Formula & System & Theory & Remark & Energy of the heaped or upright form less the flat-lying form [eV] \\
\hline
Zn_6 supported on bare W2N(001) with the tetragonal β-Mo2N structure & unreacted with the surface & r2SCAN+rVV10 & this method missed its lab check; the program warned about an electronic state; the slab's magnetism may be an artefact; the surface is metastable, as it has a lower form & 1.20 \\
tungsten cluster (n = 6) on a bare monoclinic-phase WO3(001) substrate & unreacted with the surface & HSE06+D3(BJ)//r2SCAN+rVV10 & the same calculation in r2SCAN+rVV10 missed its lab check; rests on an intact structure that is metastable against reacting with the surface; the program warned about an electronic state; the flat form isn't level & -2.44 \\
Zn5 cluster on Rh(111) & unreacted with the surface & RPBE & the same calculation in r2SCAN+rVV10 missed its lab check; a larger cell may hold a lower, longer shape & 0.54 \\
Sn_4/1T-HfS2 (monolayer) & unreacted with the surface & HSE06+D3(BJ)//r2SCAN+rVV10 & the same calculation in r2SCAN+rVV10 missed its lab check; the program warned about an electronic state & 1.15 \\
In_2 cluster on TiN(111) with NH at 100% of the next-layer N sites & unreacted with the surface & r2SCAN+rVV10 & this method missed its lab check; the heaped form may be barely stable, or a saddle; an idealized termination & 0.91 \\
a 2-atom Ag cluster on monolayer MoSe2 & unreacted with the surface & HSE06+D3(BJ)//r2SCAN+rVV10 & the same calculation in r2SCAN+rVV10 missed its lab check & 0.14 \\
6-atom Zn cluster on the β-Si3N4(10-10) surface terminated by 4.5 NH2 and 4.5 NH per nm² & unreacted with the surface & r2SCAN+rVV10 & this method missed its lab check; a lower structure may have been missed; the flat form may be barely stable, or a saddle & -1.66 \\
Mn4 cluster adsorbed on clean InP(110) & unreacted with the surface & HSE06+D3(BJ)//r2SCAN+rVV10 & the same calculation in r2SCAN+rVV10 missed its lab check; may include a change of the surface itself; an atom lies within the surface; rests on an intact structure that is metastable against reacting with the surface; its magnetic state differs between methods; the flat form isn't level & -0.92 \\